Computed values

crystal & symmetry & method & formation energy per atom [eV/atom] \\
\hline
MoBe$_2$ & Fd-3m, No. 227 & r2SCAN & -0.33 \\
TaMnB & Pnma, No. 62 & r2SCAN & -0.54 \\
Cu$_2$SiP$_2$ & I-42d, No. 122 & HSEsol & -0.19 \\
CaTiN$_2$ & Pmmn, No. 59 & r2SCANh & -1.66 \\
RbYO$_2$ & P6$_3$/mmc, No. 194 & HSE06 & -2.77 \\
ScAuGa & Pnma, No. 62 & r2SCAN & -0.80 \\
HgHfF$_6$ & P4$_2$/mcm, No. 132 & HSE06 & -3.00 \\
CaMn$_3$Fe$_3$P$_4$ & P-6m2, No. 187 & r2SCAN & -0.58 \\